| Crystal | Symmetry | Case | Theory | Work function [eV] |
|---|---|---|---|---|
| Ir$_{3}$Si$_{2}$ | P$\bar{3}$m1 | (01$\bar{1}$1) surface | LDA | 5.02 |
| Bi$_{2}$ZnBa | I4/mmm | (118) surface | r2SCAN | 3.40 |
| SnZr$_{3}$N | Pm$\bar{3}$m | (111) surface | r2SCAN | 4.29 |
| Fe$_{19}$Si$_{12}$O$_{48}$ | P$\bar{1}$ | (100) surface | r2SCAN | 5.35 |